| Crystal | Symmetry | Method | Result |
|---|---|---|---|
| BaSn3O4 | P-62c | GGA-PBEsol | elastic modulus C13 20.76 GPa; elastic modulus C33 128.5 GPa; elastic modulus C44 32.18 GPa; polycrystalline Poisson's ratio ν (Hill average) 0.277; longitudinal sound velocity v_l (polycrystalline) 3.381 km s⁻¹; S-wave velocity of the polycrystalline material 1.877 km s⁻¹ |
| trigonal NaPtO6I | P312 | GGA-PBEsol | elastic modulus C13 21.64 GPa; elastic modulus C33 43.76 GPa; elastic modulus C44 16.67 GPa; polycrystalline Poisson's ratio ν (Hill average) 0.278; longitudinal sound velocity v_l (polycrystalline) 4.144 km s⁻¹; S-wave velocity of the polycrystalline material 2.296 km s⁻¹ |
| tetragonal Sc2Y | I4/mmm | GGA-PBEsol | elastic modulus C13 41.99 GPa; elastic modulus C33 64.65 GPa; elastic modulus C44 35.96 GPa; polycrystalline Poisson's ratio ν (Hill average) 0.288; longitudinal sound velocity v_l (polycrystalline) 4.621 km s⁻¹; S-wave velocity of the polycrystalline material 2.523 km s⁻¹ |
| CsScS2 | R-3m | GGA-PBEsol | elastic modulus C13 28.59 GPa; elastic modulus C33 112.0 GPa; elastic modulus C44 31.44 GPa; polycrystalline Poisson's ratio ν (Hill average) 0.245; longitudinal sound velocity v_l (polycrystalline) 4.804 km s⁻¹; S-wave velocity of the polycrystalline material 2.792 km s⁻¹ |
| rhombohedral YScSb2 | R-3m | GGA-PBEsol | elastic modulus C13 53.13 GPa; elastic modulus C33 100.9 GPa; elastic modulus C44 56.01 GPa; polycrystalline Poisson's ratio ν (Hill average) 0.268; longitudinal sound velocity v_l (polycrystalline) 4.489 km s⁻¹; S-wave velocity of the polycrystalline material 2.526 km s⁻¹ |
| rhombohedral Y2In2GaN5 | R-3m | HISS | elastic modulus C13 104.5 GPa; elastic modulus C33 383.9 GPa; elastic modulus C44 79.80 GPa; polycrystalline Poisson's ratio ν (Hill average) 0.341; longitudinal sound velocity v_l (polycrystalline) 6.395 km s⁻¹; S-wave velocity of the polycrystalline material 3.141 km s⁻¹ |
| tetragonal YHfZr2 | P4/mmm | GGA-PBEsol | elastic modulus C13 65.19 GPa; elastic modulus C33 111.8 GPa; elastic modulus C44 50.46 GPa; isotropically averaged Drude plasma energy 5.437 eV; Drude ħω_p (ab-plane component) 5.542 eV; free-carrier plasma energy in the c direction 5.221 eV |
| KScSeTe | R3m | GGA-PBEsol | elastic modulus C13 22.56 GPa; elastic modulus C33 65.85 GPa; elastic modulus C44 24.48 GPa; polycrystalline Poisson's ratio ν (Hill average) 0.245; longitudinal sound velocity v_l (polycrystalline) 4.027 km s⁻¹; S-wave velocity of the polycrystalline material 2.340 km s⁻¹ |
| TiIr | P4/mmm | GGA-PBEsol | elastic modulus C13 186.2 GPa; elastic modulus C33 373.7 GPa; elastic modulus C44 82.77 GPa; polycrystalline Poisson's ratio ν (Hill average) 0.339; longitudinal sound velocity v_l (polycrystalline) 5.205 km s⁻¹; S-wave velocity of the polycrystalline material 2.569 km s⁻¹ |
| tetragonal Sc2NbZn | P4/mmm | HSE | elastic modulus C13 72.71 GPa; elastic modulus C33 130.7 GPa; elastic modulus C44 85.88 GPa; polycrystalline Poisson's ratio ν (Hill average) 0.241; longitudinal sound velocity v_l (polycrystalline) 5.670 km s⁻¹; S-wave velocity of the polycrystalline material 3.313 km s⁻¹ |
| trigonal VPt2S5Se | P3m1 | rVV10 | elastic modulus C13 30.16 GPa; elastic modulus C33 32.41 GPa; elastic modulus C44 19.71 GPa; largest atomic spin magnetic moment 1.191 μB; polycrystalline Poisson's ratio ν (Hill average) 0.266 |
| tetragonal Al6P5As | P-4m2 | SOGGA11 | elastic modulus C13 69.50 GPa; elastic modulus C33 120.3 GPa; elastic modulus C44 51.79 GPa; polycrystalline Poisson's ratio ν (Hill average) 0.303; empirical Vickers hardness estimate 5.951 GPa; longitudinal sound velocity v_l (polycrystalline) 7.303 km s⁻¹ |
| rhombohedral Nb2Mn3Ge | R-3m | GGA-PBEsol | elastic modulus C13 148.0 GPa; elastic modulus C33 397.1 GPa; elastic modulus C44 101.5 GPa; largest atomic spin magnetic moment 1.085 μB; polycrystalline Poisson's ratio ν (Hill average) 0.309; longitudinal sound velocity v_l (polycrystalline) 6.448 km s⁻¹ |
| rhombohedral Sc2SeS | R-3m | HSE | elastic modulus C13 64.23 GPa; elastic modulus C33 165.4 GPa; elastic modulus C44 71.52 GPa; polycrystalline Poisson's ratio ν (Hill average) 0.294; longitudinal sound velocity v_l (polycrystalline) 5.995 km s⁻¹; S-wave velocity of the polycrystalline material 3.240 km s⁻¹ |
| tetragonal YZrIn | I4mm | GGA-PBEsol | elastic modulus C13 71.94 GPa; elastic modulus C33 96.62 GPa; elastic modulus C44 72.58 GPa; isotropically averaged Drude plasma energy 3.710 eV; Drude ħω_p (ab-plane component) 4.132 eV; free-carrier plasma energy in the c direction 2.676 eV |
| rhombohedral Al2AsSb | R3m | r²SCAN | elastic modulus C13 32.38 GPa; elastic modulus C33 130.8 GPa; elastic modulus C44 33.12 GPa; polycrystalline Poisson's ratio ν (Hill average) 0.255; empirical Vickers hardness estimate 5.653 GPa; longitudinal sound velocity v_l (polycrystalline) 5.343 km s⁻¹ |